First-principles data

At the r2SCAN-D4/SMD//B3LYP-D4 level, Si–C scission (cluster: Si(OH)3-CH3, model for: low-k OSG, etchant: aq. OH⁻) (3 further explicit waters, etchant at 1 mol/L, associative path) (remark: this method missed its lab check; the change with temperature is unreliable) shows a log10 of the Eyring rate per bond in s⁻¹ (80 °C, 1 mol/L of etchant) of -6.9.
According to LC-ωPBE-D3(BJ)/SMD//B3LYP-D4 with no outer waters, the aqueous conversion of [WO(OH)3(H2O)2] (distorted octahedral, doublet) to [WO(OH)3(H2O)] (trigonal bipyramidal, doublet) (balanced by liquid water) (remark: not checked against measurements) has a standard Gibbs energy change at 25 °C of -9.9 kJ/mol.
At the RPBE on r2SCAN geometries level, [001](110) slip in Nb (niobium metal) (Im-3m) (remark: not checked against measurements) shows a unstable stacking fault energy (relaxed only along the normal) of 1317 mJ/m².
According to DFT-r2SCAN, wurtzite-structure Al0.75Sc0.25N with 16.7% of its cation sites occupied by Y ((0001) film at +3% biaxial strain, one quasi-random Al28Sc12Y8N48 cell) (remark: not checked against measurements) has a static permittivity perpendicular to c (at fixed strain) of 11.03 and a static permittivity along c (at fixed strain) of 17.04.
According to transition-state theory on rev-vdW-DF2//r2SCAN+rVV10, the reaction O-[C3H9Si]* + InCp → O-In* + [C3H9Si]C5H5 (InCp = (cyclopentadienyl)indium) at a full inhibitor layer of (dimethylamino)trimethylsilane (bound by SiMe3(NMe2) + H* → SiC3H9* + C2H7N; 2.8 per nm²) on amorphous SiO2 film surface with an areal OH density of 4.1/nm² (1.45 nm² cell, gas at 10 Pa) (remark: not checked against measurements; one patch of a glass that a learned potential made; the slab has a lower form; with estimated vibrations) has a log10 of the rate constant of the reaction from the adsorbed state in s⁻¹ (250 °C) of -9.9.
At the r2SCAN-D4//ωB97X-D3(BJ) level, ion-pair production in the gas phase (e + IrI(CO) → Ir(CO)⁺ + I⁻ + e) (remark: not checked against measurements; a ground state's spin is unsure) shows a thermochemical threshold energy at 0 K of 8.17 eV.
At the transition-state theory on HSE06-D3(BJ)//r2SCAN+rVV10 level, MoCl5 adsorbed on a full inhibitor layer of 3-hexyne (bound by hexyne + H* → C6H11*; 2.7 per nm²), less one molecule per cell, on amorphous TiO2 with 4.1 OH per nm² (1.46 nm² cell, gas at 10 Pa) (remark: not checked against measurements; one patch of a glass that a learned potential made; with estimated vibrations) shows a log10 of the equilibrium fractional coverage by the intact molecule, ignoring reactions (400 °C) of -2.2.
At the r2SCAN + Landauer transport level, the N-terminated rock-salt TaN(111) / MnP-type NiSi(010) junction (listed from the bottom up, matched at 10:3 surface cells, strained by up to 1.7%, each crystal's close-packed rows turned from the last one's by 7°) (remark: this method missed its lab check on sharp joins of pure metals; an idealized interface; may not be converged) shows a specific resistance of 3.30 fΩ m², a mean electron reflection probability (incident from the lower TaN) of 86.8 %, a mean electron reflection probability (incident from the upper NiSi) of 59.5 % and a Landauer conductance per area of 0.2219 ×10¹⁵ S/m².
At the PBE0-D3(BJ)/SMD//B3LYP-D4 with no outer waters and a literature proton hydration energy level, [AlCl(H2O)5]²⁺(aq) ⇌ [AlCl(OH)(H2O)4]⁺(aq) + H⁺(aq) (remark: the same calculation in ωB97M-V/SMD missed its lab check; the method's mean absolute error on like measurements is 4.1 log units) shows a pKa at 25 °C of 0.9.
At the r2SCAN+rVV10//rev-vdW-DF2 level, the reaction SiClN(C(CH3)(NCH3))(CH3)* → Me-amd* + SiCl* on Ni/Si-terminated NiSi(111) (Me-amd: N,N'-dimethylacetamidinate) (remark: the same calculation in rev-vdW-DF2 missed its lab check; no saddle, as the path falls straight to the products) shows an energy of the proposed path's top above the adsorbed reactant of 0.00 eV.
According to r2SCAN+rVV10, the etch step *CuI + *I → CuI2(g) (the Cu is an adatom, and takes I from the terrace) on Cu(111) with 1.1 I per nm² on its terrace (0.88 nm² cell) (remark: not checked against measurements) has an activation barrier of 0.08 eV and a reverse barrier (from the adsorbed products) of 0.25 eV.
According to harmonic transition-state theory on rev-vdW-DF2, C2H5(ads) → C2H4(ads) + H(ads) on Si-terminated Mo3Si(110) (remark: this method missed its lab check on barriers) has a log10 of the forward rate constant in s⁻¹ (200 °C) of 1.4, a log10 of the forward rate constant in s⁻¹ (300 °C) of 3.3, a log10 of the forward rate constant in s⁻¹ (400 °C) of 4.6 and a log10 of the backward rate constant in s⁻¹ (300 °C, per site at unit coverages) of 9.4.
At the DFT-r2SCAN level, a Ga atom (bonded to 6 O; 2.55 Å from the defect) at interstitial H (charge -1; as a hydroxyl; nearest metals Ga at 2.3 Å, Ga at 2.5 Å, Ga at 2.6 Å, Ga at 2.9 Å and Ga at 3.2 Å) in non-crystalline Ga2O3 (remark: such values missed their lab check; a learned potential made the glass; metals trap two of the electrons, and in HSE06 such forms are almost never as stable as charge +1; includes a lasting rearrangement of the glass) shows a quadrupole coupling C_Q of ⁷¹Ga of -9.6 MHz and a field-gradient asymmetry η of 0.07.
According to DFT-PBEsol, a vacancy on the Sc sublattice in AlSc (Pm-3m) (remark: the same calculation in r2SCAN missed its lab check on diffusion in compounds) has an effective formation energy (stoichiometric crystal at 300 °C) of 0.78 eV.
At the DFT (LDA) level, tetragonal (P42/nmc) Hf0.5Zr0.5O2 with Sn on 18.8% of the cation sites (stress-free, one quasi-random Hf13Zr13Sn6O64 cell) (remark: the same calculation in r2SCAN+rVV10 missed its lab check) shows an energy relative to the polar Pca21 phase of 32.5 meV per formula unit.
According to DFT (LDA), tetragonal (P42/nmc) Hf0.5Zr0.5O2 with Sc on 6.25% of the cation sites and compensating vacancies on 1.56% of the O sites (clamped to the polar phase's (001) plane at -3% biaxial strain, in its own lowest orientation, one quasi-random Hf15Zr15Sc2O63 cell) (remark: not checked against measurements) has a mean optical permittivity of 5.38.